formula & space group & case & theory & remark & heat of formation [eV/atom] \\
\hline
Pd9PtFeMn & P3m1, No. 156 & - & LAK & doubtful: it includes the strain energy of another functional's geometry & -0.17 \\
SnPbRb2Cl6 & P4/mmm, No. 123 & - & DFT-PBE & - & -1.46 \\
NiPdPtRu & Pmmm, No. 47 & - & DFT-PBEsol & - & 0.13 \\
RuGe & P6_3/mmc, No. 194 & initial structure: NiAs type & PET-OMat-S (machine-learned potential) & - & -0.11 \\
cubic GaMo4S8 & - & - & MACE-MPA-0 (machine-learned potential) & - & -0.78 \\
AgCu4In & P-6m2 & - & DFT-PBEsol & - & 0.12 \\
Ti2WHfSi4 & Pm, No. 6 & - & PET-OMAD-S (machine-learned potential) & - & -0.68 \\
Al4Cu2Ni3Pt & P3m1, No. 156 & - & DFT-r2SCAN & doubtful: it includes the strain energy of another functional's geometry & -0.46 \\